Simulation summary

4H-silicon carbide (space group P63mc), vacancy–S defect pair (Vac(Si)–S(C)), 4H polytype, charge 0, spin 1, on the hexagonal site of C and the hexagonal site of Si, about Cs symmetry, nucleus: C with 4 Si at 1.88 to 1.90 Å, 2.95 Å from the atom with the most spin, mean of 2 alike by r²SCAN on HSE06 geometries → net spin on the atom (in its Voronoi cell) 0.042 electrons
m-hafnia, Zr–W defect pair (Zr(Hf)–W(Hf)), charge +1, spin 1/2, about C1 symmetry, nucleus: Hf with 7 O at 2.04 to 2.23 Å, 3.42 Å from the atom with the most spin by r²SCAN on HSE06 geometries → net spin on the atom (in its Voronoi cell) 0.007 electrons
c-silicon, S–Bi defect pair (S(Si)–Bi(Si)), charge 0, spin 1/2, about Cs symmetry, nucleus: Si with 4 Si at 2.35 to 2.37 Å, 3.73 Å from the atom with the most spin, mean of 2 alike by r²SCAN on HSE06 geometries (remark: probably depends on the cell's size) → net spin on the atom (in its Voronoi cell) 0.015 electrons